Computed values

* ZnHfN2 [P3m1], Ge substitutional on N (6-fold site), substituted fraction x = 1/18: mTASK net spin magnetic moment per cell 1 μ_B, maximum atom-resolved spin moment 0.334 μ_B
* Pd5Te2(100) [C2/m], thickness t = 12.4 Å: SG4 (remark: doubtful: the cells may differ in a second way, such as a distortion that only some of them made, so their differences needn't come from the stated change) density of states within about 0.2 eV of the Fermi energy 0.671 states/eV per atom
* TiMoSi [P31m]: DFT-PBEsol density of states within about 0.4 eV of the Fermi energy 0.828 states/eV per atom
* TiW4Si10 [I4/mmm], Cr substitutional on W (site 1 of 2), x_Cr = 25%: DFT-PBEsol density of states within about 0.4 eV of the Fermi energy 0.221 states/eV per atom
* Ba4CaInAl5 [P-6m2], neutral In-on-Ca antisite, 44-atom cell: HISS density of states within about 0.4 eV of the Fermi energy 0.421 states/eV per atom
* Sr3Cd2P4 [C2/m]: PET-OMat-S+D3(BJ) (machine-learned potential) bulk elastic modulus 53 GPa
* ScSb5Se3Te6 [Cm], 2D form, 2-layer: HSE06+D3 average nearest-neighbor distance 2.865 angstrom, height difference Δz between the highest and lowest atoms 17.32 angstrom, mean layer spacing 10.21 angstrom
* TeAsCl [P63mc], sheet, 1 layer: HSE06+D3(BJ) calculated electronic band gap 2.4 eV
* CoPd2Ge8 [P-1]: DFT-r2SCAN theoretical density 7.276 g/cm^3, average nearest-neighbor distance 2.369 angstrom, cell length a 4.791 angstrom, b-axis lattice constant 5.906 angstrom, c-axis lattice parameter 7.486 angstrom, average Ge nearest-neighbor distance 2.350 angstrom
* Pd3Ag13 [Amm2], Li substitutional on Pd (next to 11 Ag and 1 Pd), substituted fraction x = 1/6: DFT-r2SCAN cell length a 8.189 angstrom, b-axis lattice constant 7.961 angstrom, c-axis lattice parameter 8.216 angstrom, mean distance between the dopant and its 12 nearest neighbours 2.861 angstrom, volume change per atom -0.070 %
* TaNi6Zn [P-6m2], Au substituting for Zn, 1 in 6: DFT-r2SCAN cell length a 5.113 angstrom, c-axis lattice parameter 4.099 angstrom, mean distance between the dopant and its 12 nearest neighbours 2.587 angstrom, volume change per atom 0.740 %
* Sc2Ni6Si [P-3m1], (0001) surface, 15.9 Å film: SG4 density of states within about 0.2 eV of the Fermi energy 0.487 states/eV per atom
* Ca4ZnAl [P4/mmm], neutral Al antisite on the Ca site (4-fold site), 24-atom host supercell: DFT-HSE06 density of states within about 0.4 eV of the Fermi energy 0.546 states/eV per atom
* Ti3MoN2(110) [C2/m], thickness t = 11.3 Å: DFT-HSE06 work function Φ 3.3 eV
* Ga2AlB5N8 [Pm], neutral N vacancy (site 5 of 8), pure-element reservoirs, 32-atom supercell: DFT-PBEsol E_f 6.2 eV
* CaCl2 [Pbcn], Bi substituting for Ca, 1 in 8: DFT-PBEsol net spin magnetic moment per cell 1 μ_B, maximum atom-resolved spin moment 0.404 μ_B
* Ca2Ni2GaC(100) [Immm], thickness t = 4.0 Å: DFT-HSE06 (remark: doubtful: it includes the strain energy of another functional's geometry) surface energy 1.3 J/m²
* TiMoCu [P4/nmm], Zr substitutional on Ti, substituted fraction x = 1/8: DFT-PBEsol density of states within about 0.4 eV of the Fermi energy 0.576 states/eV per atom
* Bi2SSe2 [Cm]: vdW-DF-cx cell volume per atom 27 Å^3/atom
* Nb5Ir7 [Pmm2], Ta substitutional on Nb (site 2 of 3), x_Ta = 10%: TM density of states within about 0.4 eV of the Fermi energy 0.805 states/eV per atom
* Ti4MoWCr6 [I4/mmm]: SCAN (remark: doubtful: it includes the strain energy of another functional's geometry) formation energy 0.1 eV per atom
* ScNaNbVO7 [P1]: DFT-r2SCAN cell volume per atom 14 Å^3/atom
* cubic In2Ge2O7, S substitutional on O (2-fold site), substituted fraction x = 1/28: DFT-HSE06 (remark: doubtful: it includes the strain energy of another functional's geometry) substitutional energy 3.8 eV
* RuPt9Pd2 [P4/mmm]: DFT-r2SCAN density of states within about 0.4 eV of the Fermi energy 1.385 states/eV per atom
* K2Li2SSe [P4mm], P substitutional on S, substituted fraction x = 1/4: rMS-RPBEl (remark: doubtful: it includes the strain energy of another functional's geometry) substitutional energy 3.0 eV
* Nb5Pd4Au(110) [P4/mmm], thickness t = 7.9 Å: r2SCAN+D3(BJ) calculated electronic band gap 0.0 eV
* Ag2Zn8Ga [C2/m], (100) surface, 20.1 Å film: r2SCAN+D3(BJ)-ATM surface energy 1.3 J/m²
* Ti3RuZn2, (101)-cut slab, approx. thickness: 9 Å, orientation: {310} (parent cubic basis), substitution: Hf for outermost Ti: HSE12s calculated electronic band gap 0.0 eV
* Ca3Ni2Ga3(010) [C2/m], thickness t = 6.1 Å: DFT-HSE06 density of states within about 0.2 eV of the Fermi energy 0.393 states/eV per atom
* MnRhCoSi [F-43m], (110) surface, 4.1 Å film: DFT-HSE06 (remark: doubtful) work function Φ 4.4 eV
* SrPb2O2Cl2 [C2/m], 2D form, 2-layer: DFT-r2SCAN electron affinity χ 3.1 eV
* Ca2BiSb(11-20) [R3m], thickness t = 4.9 Å: DFT-PBEsol electron affinity χ 3.6 eV